Computed values

CH4* dissociation to CH3* + H* on the Co/Si termination of CoSi(100), CH3-precovered at 6.8 nm⁻², 1.17 nm² of surface per periodic cell by rev-vdW-DF2 (remark: this method missed its lab check on clean surfaces' barriers; the layer rearranges into a higher form than its reference, and a lower one may exist) -> reverse activation barrier from the separately adsorbed products 0.20 eV
diamond cubic Si, In_Si–Ni_i pair, charge -1, atom: In with 4 Si at 2.53 Å and 1 Ni at 3.07 Å, part of the defect by HSE06 ΔSCF on r²SCAN geometries (remark: such values missed their lab check, which had only other elements; one k-point can split like atoms by about 0.3 eV) -> core-level In 3d binding-energy shift (relative to In on Si's site at charge -1) 0.07 eV
α-cristobalite SiO2(101) with 4.9 single silanols per nm², reaction Zn-O-H* + ZnEt2 → Zn-O-ZnEt* + C2H6 (next cycle's ligand exchange; following O-H* + ZnMe2 → O-ZnMe* + CH4 and then O-ZnMe* + H2O → O-Zn(OH)* + CH4; the grafted Zn is bonded to one O and one OH of the surface), 1.63 nm² cell by transition-state theory on HSE06-D3(BJ)//r²SCAN+rVV10 (remark: r2SCAN+rVV10 missed its lab check on barriers; a barrierless path may exist; the reference surface relaxed to a lower form) -> log10 of the rate of crossing the barrier in s⁻¹ (from the gas at 1 Torr, per free site, 100 °C) -5.6, log10 of the rate of crossing the barrier in s⁻¹ (from the gas at 1 Torr, per free site, 200 °C) -4.2, log10 of the rate of crossing the barrier in s⁻¹ (from the gas at 1 Torr, per free site, 300 °C) -3.3, log10 of the rate of crossing the barrier in s⁻¹ (from the gas at 1 Torr, per free site, 400 °C) -2.7, log10 of the rate constant of crossing the barrier in s⁻¹ (from the adsorbed state, 100 °C) -2.0, log10 of the rate constant of crossing the barrier in s⁻¹ (from the adsorbed state, 200 °C) 1.1
amorphous HfO2 with 6.7 OH per nm², F atom (bonded to C, and to Hf of the surface) of intact adsorbed CH2F2, coverage 0.84 per nm² by PBEsol ΔSCF on r²SCAN+rVV10 geometries (remark: its lab check passed, but had no case like this; one small patch, and a learned potential made the glass) -> core-level F 1s binding energy (from the vacuum level of the adsorbate-free surface, calibrated to one measured line) 692.59 eV
wurtzite GaN [P63mc], As on N's site next to Ca on Ga's site, in its lowest form at each charge by r2SCAN meta-GGA (remark: not checked against measurements) -> lowest principal value of the elastic dipole (positive if it expands the crystal) (charge 0) 20.3 eV, middle principal value of the elastic dipole (positive if it expands the crystal) (charge 0) 39.1 eV, highest principal value of the elastic dipole (positive if it expands the crystal) (charge 0) 39.1 eV
amorphous InGaZnO4 of low density (5.24 g/cm³), H atom (neighbours Zn at 1.54 Å (which has 3 O); nearest O at 2.44 and 2.61 Å) at an O vacancy with one H 2.5 Å away (charge -1; as H on metal; the missing O was bonded to 2 In and 2 Zn; the metals nearest to the vacant site are In at 1.7 Å, Zn at 1.8 Å, In at 2.1 Å, Zn at 2.3 Å and Ga at 3.4 Å) by r2SCAN meta-GGA (remark: such values missed their lab check, which had only other elements; a learned potential made the glass; it may ionize in a larger cell; metals trap two of the electrons, and in HSE06 such forms are almost never as stable as charge +1) -> quadrupole coupling C_Q of ²H 0.072 MHz, field-gradient asymmetry η 0.04
MFM capacitor at 0 V (ferroelectric: Pca21 Hf0.5Zr0.5O2 (111), both electrodes: Rh (111)), 6 cation planes thick, ordered alloy, fcc Rh strained to fit the film, abrupt single-domain model, polarization counted from cubic fluorite, with 1/2 F added for each outermost cation at its top interface, polarized toward the top interface by TASK on r²SCAN+rVV10 geometries (remark: not checked against measurements; rough, as the potential in the film isn't linear; the film became distorted at an interface) -> shift of the top interface's electron barrier from the stoichiometric interface's 0.39 eV
Si/Ti-terminated Ti5Si3(0001) with adsorbed SiH3OCH(CH3)2 by rev-vdW-DF2 (remark: this method missed its lab check; the program warned about an electronic state) -> adsorption energy (negative if bound) -2.97 eV, formation energy (against CH4(g), H2O(g), SiH4(g) and H2(g)) -1.53 eV
unsupported (110) nanosheet of 10 cation layers taken from cubic rock-salt ZnO (Fm-3m), 2×2 in-plane cell, uptake of 3 HF per face per 51 Å² by r²SCAN+rVV10 (remark: the same calculation in HSE06 missed its lab check; sensitive to the arrangement of H; the k-mesh can miss a band edge) -> ionisation energy (from the bulk band edge, mean of both faces) 6.00 eV
amorphous oxide with a metal composition of In:Ga:Zn = 2:1:3, In atom (neighbours O at 2.08, 2.21, 2.24 and 2.27 Å; H at 1.79 Å; nearest metal In at 3.31 Å; 1.79 Å from the defect) at an O vacancy holding one H (charge +1; as H on metal; the missing O was bonded to 3 In and 1 Zn; nearest metals In at 2.0 Å, Zn at 2.3 Å, In at 2.4 Å, In at 2.5 Å and Zn at 2.8 Å) by r2SCAN meta-GGA (remark: not checked against measurements; a learned potential made the glass; without the cell's charged background, about 0.2 eV higher per unit of positive charge; with the core hole its sign may differ) -> initial-state In 1s binding-energy shift (relative to its element's mean in the defect-free film) 0.56 eV, initial-state In 1s binding-energy shift (relative to the same atom without the defect) 0.32 eV
aqueous HF2⁻ scission of the Si-O bond of Si(OH)2-O within the cyclic cluster Si(OH)2O(SiH2O)4, a SiO2 model, plus 3 explicit H2O, etchant conc. 1 M, proceeding associatively by ωB97M-V/SMD//B3LYP-D4 (remark: this method missed its lab check) -> Gibbs energy of the intermediate relative to the separated reactants (adduct, 25 °C) 15.6 kJ/mol
tetragonal TiBaO3, Ir_Ti by r2SCAN meta-GGA (remark: the perfect host is probably unstable at 0 K) -> distance from the Ir atom to its nearest neighbour, O (charge +3) 1.90 Å, displacement of the Ir atom from the lattice site (charge +3) 0.15 Å, distance from the Ir atom to its nearest neighbour, O (charge +2) 1.91 Å, displacement of the Ir atom from the lattice site (charge +2) 0.14 Å, distance from the Ir atom to its nearest neighbour, O (charge +1) 1.92 Å, displacement of the Ir atom from the lattice site (charge +1) 0.13 Å
pristine (100) face of TiC, ordered monolayer of the phosphonic acid C4H11O3P (R-PO(OH)2 → RPO3H* + ½ H2, R = butyl), areal density 3.57 nm⁻², 1-molecule supercell by rev-vdW-DF2 (remark: this kind of calculation missed its lab check; such changes were mostly too negative) -> change in work function on coating -0.18 eV
amorphous In-Ga-Zn oxide (In:Ga:Zn = 5:1:6), O atom (bonded to 2 In and 1 Ga; 3.94 Å from the defect) at an O vacancy with one H 3.7 Å away (charge -1; as H on metal; the missing O was bonded to 2 In and 2 Zn; the metals nearest to the vacant site are Zn at 1.8 Å, In at 2.0 Å, Zn at 2.3 Å, In at 2.7 Å and In at 3.4 Å) by LAK on r²SCAN geometries (remark: such values missed their lab check; a learned potential made the glass; it may ionize in a larger cell; metals trap two of the electrons, and in HSE06 such forms are almost never as stable as charge +1) -> quadrupole coupling C_Q of ¹⁷O 3.05 MHz
amorphous In-Ga oxide (In:Ga = 2:1), O atom (bonded to 2 In and 1 Ga; 1.87 Å from the defect) at interstitial H (charge -1; as a hydroxyl; nearest metals In at 2.5 Å, Ga at 2.6 Å, In at 2.6 Å, In at 2.7 Å and In at 3.3 Å) by LAK on r²SCAN geometries (remark: such values missed their lab check; a learned potential made the glass; metals trap two of the electrons, and in HSE06 such forms are almost never as stable as charge +1) -> quadrupole coupling C_Q of ¹⁷O 4.83 MHz
lead adatom on osmium (0001) by DFT (PBEsol) (remark: the same calculation in r2SCAN+rVV10 missed its lab check on metal adatoms) -> adsorption energy from the free atom (negative if bound) -4.564 eV